With r²SCAN, we obtain for Si-site Cu at the coincidence heterointerface of CoSi₂(111) (Si termination) with TaN(0001) (WC prototype, N termination) (solute in place of Si, 2.5 Å away from the interface plane, areal density one solute per 0.86 nm², 7:12 cell matching, rotation angle 10.9°, TaN in-plane strains of -2.2% and -2.2%) (remark: not checked against measurements; an idealized interface, with no sites tried inside the TaN; a lower structure may exist; the clean interface may be only metastable) a segregation energy E_seg (zero: solute substituting in bulk CoSi₂, negative: bound) of -0.78 eV.